Simulation summary

According to r²SCAN molecular dynamics, one impact of a neutral 25 eV H atom on bare W(110) slab (impact along the surface normal, target point offset 0.1 Å from the highest W, initial lateral distances 0.10 Å to top W and 1.48 Å to subsurface W (2.1 Å deep), substrate temperature 0 K, depths referenced to the highest host atom, positive inward) (remark: one trajectory, not a mean; leaves out the loss to the electrons, which may be larger) has a gain in potential energy (at 0.1 fs) of -0.41 eV, a gain in potential energy (at 1 fs) of -1.63 eV, a gain in potential energy (at 1.9 fs) of -2.12 eV, a gain in potential energy (at 2.8 fs) of 10.08 eV, a gain in potential energy (at 3.4 fs) of 24.71 eV and a gain in potential energy (at 4.4 fs) of 1.45 eV. According to one-shot HSE06 on r²SCAN+rVV10 orbitals and geometries, a free-standing (100) film of 6 cation layers cut from rock salt (Fm-3m) GaN (bare) (remark: this method missed its lab check; the k-mesh can miss a band edge) has an ionisation energy (from the bulk band edge, mean of both faces) of 5.35 eV. According to B3LYP-D4/C-PCM, the intermediate in the aqueous cleavage of the Si-Ge bond of SiH3-GeH3 (a cluster model of SiGe) by water (3 further explicit waters, in pure water, direct path with no adduct; at this point: with the bond broken and a new group on the center) has a Si-Ge distance (bond to the leaving group) of 4.458 Å, a Si-O distance (new bond) of 1.666 Å and an angle between the new bond and the bond to the leaving group of 36 degrees. According to r²SCAN + T-matrix and Boltzmann transport, F on C's site in 4H-SiC (space group P63mc) (4H polytype, hexagonal (h) C site, charge -1, F relaxed off the site, no free-carrier scattering, 1e20 defects/cm³, averaged over directions) (remark: this method missed its lab check on dopants that give free carriers) has a lattice thermal conductivity at 300 K (with only the defect's mass change) of 416 W/(m K). According to r²SCAN+rVV10, one HCl molecule in densified SiO2 glass (saddle point at a single cell's diffusion bottleneck, in an Si10O10 ring, centered 2.08 Å from the closest atom of the guest-free glass, closest contact d(H–O) = 1.97 Å) (remark: the glass is a bond-switching model; for the intact gas, which may also react with the glass) has a harmonic wavenumber of the guest with the glass held still (highest mode) of 2790 cm-1, a harmonic wavenumber of the guest with the glass held still (2nd highest mode) of 640 cm-1, a harmonic wavenumber of the guest with the glass held still (3rd highest mode) of 330 cm-1, a harmonic wavenumber of the guest with the glass held still (4th highest mode) of 270 cm-1 and a harmonic wavenumber of the guest with the glass held still (5th highest mode) of 180 cm-1. According to DD-RSH-CAM, P replacing O (PO) in zirconium dioxide (space group Pca21) (substitutional site 4a, first coordination shell 3 × Zr and 1 × O, average site-to-neighbour distance 2.23 Å) (remark: a further charge may be stable; this method missed its lab check) has a highest stable charge of 5 e and a lowest stable charge of -1 e. At the a collision-limit estimate on ωB97M-V//PBE0-D3(BJ) level, the gas-phase reaction Ti(NH2)3(NMe2) → Ti(NH2)3 + NMe2 (remark: not checked against measurements; unsure, as CCSD(T) disagrees) shows a log10 of an upper bound on the high-pressure rate constant in s⁻¹ (200 °C) of -13.3, a log10 of an upper bound on the high-pressure rate constant in s⁻¹ (300 °C) of -7.6 and a log10 of an upper bound on the high-pressure rate constant in s⁻¹ (400 °C) of -3.7. At the DFT-r2SCAN level, O-site vacancy in an amorphous InGaZnO4 model cooled at 270 K/ps (EF = E_CBM, μ = ½E(O2)) (remark: a learned potential made the glass; not checked against measurements) shows a standard deviation over samples of the lowest formation energy plus long-range migration barrier (charge +2) of 0.15 eV. According to r²SCAN with spin–orbit coupling + Boltzmann transport with a constant mean free path, Ru2CaAs2 (space group I4/mmm) (at the r2SCAN equilibrium geometry) (remark: not checked against measurements) has a transverse orbital magnetoresistance Δρ/ρ (averaged over three axes, with field times mean free path at 100 T nm) of 0.37 %, a transverse orbital magnetoresistance Δρ/ρ (averaged over three axes, with field times mean free path at 1000 T nm) of 15 %, a longitudinal orbital magnetoresistance Δρ/ρ (averaged over three axes, with field times mean free path at 100 T nm) of 0.13 % and a longitudinal orbital magnetoresistance Δρ/ρ (averaged over three axes, with field times mean free path at 1000 T nm) of 5.1 %. At the r²SCAN+rVV10 with HSE06 band edges level, Sb replacing Cd (SbCd) in wurtzite cadmium selenide (remark: a charge may not be stable; such peaks were too low in GaN) shows an emission peak if radiative (electron capture at charge +2) of 1.12 eV. According to DD-r²SCAN, a W–O defect pair (W_Hf–O_i) in baddeleyite-type hafnia (lowest-energy configuration for each charge state) (remark: not checked against measurements) has a relaxation volume (charge -1, Fermi level at the valence band top) of -2.6 Å³ and a relaxation volume (charge -1, Fermi level at the conduction band bottom) of -3.9 Å³. According to r²SCAN+rVV10//rev-vdW-DF2, the reaction Ru(EtCp)2* → Ru(EtCp)* + (EtCp)* on Ru(0001) precovered with 1.3 (EtCp) per nm² (1.59 nm² surface supercell) (remark: the same calculation in rev-vdW-DF2 missed its lab check on clean surfaces' barriers; DFT didn't follow the whole path) has an activation barrier from the adsorbed reactant of 1.54 eV and an energy of the transition state relative to the gas-phase reactant of 0.11 eV.